RuNb₁₅N₁₆ (space group Cm, no. 8), NSP calculation by r²SCAN => ρ_calc 8.35 g/cm3, cohesive energy per atom 6.78 eV per atom, DOS(E_F) 0.243 per eV per atom